[r2SCAN+DMFT at 600 K with a fixed double counting] TiTaMn6 [Pmm2], double counting: fixed, bands: r2scan, kelvin: 600: magnetic-ion share of the DMFT DOS at the gap edge where that share is smaller (0 if gapless or if a wide band sets the gap) = 0.00 %